[r2SCAN's harmonic phonons, and in part a learned potential's expansion of a structure that it relaxed and DFT didn't] SbO(PO4) [C2/c]: ΔEg(ZPR) with r²SCAN phonons = -678 meV, Eg(300 K) − Eg(static) with r2SCAN phonons = -842 meV, band gap temperature coefficient near 300 K (r2SCAN phonons) = -1.010 meV/K
[r2SCAN+D4] Nb3Te2 [I4/mmm]: modulus of rigidity (G) = 30 GPa, E-modulus = 77 GPa
[r2SCAN meta-GGA] Zn2Sn2As3N [No. 5], interstitial boron (B_i): E_bind (single B interstitial) = -0.89 eV, partial atomic volume of a single added B atom = 25.0 Å3, change in total magnetic moment of the cell on adding one B atom = 0.96 μ_B
[DD-r2SCANH with spin-orbit coupling] lead titanium oxide PbTi2O6 [No. 60]: computed bandgap = 3.50 eV
[r2SCAN meta-GGA] intermetallic Hf3Co2Au3 [No. 123]: volume = 17.3 Å3/atom
[r2SCAN meta-GGA] Gd3ZrO [Pm-3m]: B0 = 64 GPa
[QSGW with the vertex] sodium lanthanum osmium hydride NaLaOsH6 [No. 216]: vertex-corrected QSGW band gap = 4.31 eV, minimum direct band gap from QSGW with vertex corrections = 4.49 eV
[HSE06 hybrid DFT] strontium calcium hafnium oxide Sr3CaHf4O12 [No. 6]: magnetic moment per atom = 0.00 μB per atom
[r2SCAN meta-GGA] intermetallic TaMn3 [No. 225], (221) face: vacuum work function = 3.89 eV
[r2SCAN+rVV10] CaCuSb [P63/mmc]: magnetic moment per atom = 0.00 μB per atom
[r2SCAN meta-GGA] cesium silver telluride CsAgTe2 [No. 12]: formation energy from the elements = -0.62 eV per atom
[r2SCAN, of the electrons alone, at long wavelengths] mercury cadmium telluride HgCd4Te5 [No. 160]: refractive index = 2.947, birefringence Δn = 0.077
[PET-MAD] Zr2TaRu5B2 [P4/mbm], (100) surface: adsorption energy of intact CO from a machine-learned potential, with geometries optimized by the same potential = -2.76 eV
[HSE06 hybrid DFT] Ca3Ir2In2 [Pbcm]: computed bandgap = 0.00 eV
[r2SCAN meta-GGA] LiCu3Ru2O6 [C2/m]: modulus of rigidity (G) = 44 GPa, E-modulus = 118 GPa
[DD-RSH-CAM with spin-orbit coupling] Cu2AlBSe4 [No. 82]: computed DD-RSH-CAM Eg(min. direct) − Eg(fundamental) = 0.00 eV